Computed values

With DFT-r2SCAN, we obtain for H2Pr2SSe (P-3m1) a formation energy of -1.7 eV/atom.
Calculations on Ba2RhPtBi4 intermetallic (Amm2) with r2SCAN+rVV10 yield a shortest Rh–Bi distance of 2.66 Å, a shortest Pt–Bi distance of 2.71 Å and a shortest Ba–Bi distance of 3.65 Å.
With DFT-r2SCAN, we obtain for BaThN2 (P63/mmc) an electron density-of-states effective mass of 0.98 m_e, a conduction-band effective DOS at room temperature of 2.4e+19 cm⁻³, a gap to the next-higher conduction band of 0.98 eV, a m_h* of 0.76 m_e, an effective hole mass for density of states calculations of 1.2 m_e and an effective density of states in the valence band at room temperature of 3.1e+19 cm⁻³.
Calculations on platinum silicide (PtSi) (P4/nmm) with DFT-r2SCAN yield a shortest Pt–Si distance of 2.41 Å.
With DFT-r2SCAN, we obtain for LaBeTiN3 (lanthanum beryllium titanium nitride) (P21/m) an electric field gradient (EFG) V_zz at lanthanum nuclei of -19.9 ×10²¹ V/m², a La-site field-gradient asymmetry parameter of 0.17, a magnitude of the La quadrupole coupling constant of 99.1 MHz, a maximum lanthanum nuclear quadrupole resonance (NQR) frequency of 21.2 MHz, an electric field gradient (EFG) V_zz at beryllium nuclei of -0.168 ×10²¹ V/m² and a Be-site field-gradient asymmetry parameter of 0.73.
Calculations on Sc2FeAl4Si2 (scandium iron aluminum silicide) (I4/mmm) with DFT-r2SCAN yield an average atomic basin volume of scandium from Bader analysis of 11.8 Å^3, an average atomic basin volume of iron from Bader analysis of 31.3 Å^3, an average atomic basin volume of aluminum from Bader analysis of 8.4 Å^3 and an average atomic basin volume of silicon from Bader analysis of 30.3 Å^3.
With DFT-r2SCAN, we obtain for AgNb(AsO4)2 (P-3m1) a m_n* parallel to the (001) plane of 0.77 m_e and an electron effective mass along the c axis of 27 m_e.
Calculations on Co3Pt7 intermetallic (C2/m) with DFT-r2SCAN yield a 44 component of the elastic stiffness tensor in Voigt notation of 126 GPa, a 55 component of the elastic stiffness tensor in Voigt notation of 73.1 GPa, a 66 component of the elastic stiffness tensor in Voigt notation of 130 GPa, a 15 component of the elastic stiffness tensor in Voigt notation of 13.9 GPa, a 25 component of the elastic stiffness tensor in Voigt notation of -2.2 GPa and a 35 component of the elastic stiffness tensor in Voigt notation of -15.3 GPa.
With DFT-r2SCAN, we obtain for Mn5Al (C2/m) a bulk modulus of 74 GPa.
Calculations on BiSn5Se6 (bismuth tin selenide) (C2/m) with r2SCAN+rVV10 yield a N(E_F) of 0.26 per eV per atom.
Calculations on CaHf3N4 (calcium hafnium nitride) (P63/mmc) with DFT-r2SCAN yield a worst-axis ρ_0λ of 25.2 ×10⁻¹⁶ Ω m².
With DFT-r2SCAN, we obtain for NaBaPdH3 (sodium barium palladium hydride) (P63/mmc) a magnitude of the Ba quadrupole coupling constant of 62.7 MHz, a maximum barium nuclear quadrupole resonance (NQR) frequency of 31.3 MHz, an electric field gradient (EFG) V_zz at hydrogen nuclei of 0.75 ×10²¹ V/m², a H-site field-gradient asymmetry parameter of 0.12, a magnitude of the H quadrupole coupling constant of 0.052 MHz and a maximum hydrogen nuclear quadrupole resonance (NQR) frequency of 0.040 MHz.
With r2SCAN+rVV10, we obtain for Cs2TeI (Cmcm) a shortest Te–Te distance of 3.22 Å, a shortest Cs–Te distance of 3.61 Å and a shortest Cs–I distance of 3.76 Å.
With r2SCAN+U, we obtain for NaO14P4Ti2 (P1) a saturation magnetisation μ_0M_s of 0.044 T.
With r2SCAN+rVV10, we obtain for BiSbTe (Pnma) a bulk modulus of 28 GPa.
With r2SCAN+U+rVV10, we obtain for F4MoN2 (P-1) an effective hole mass parallel to a of 22 m_e.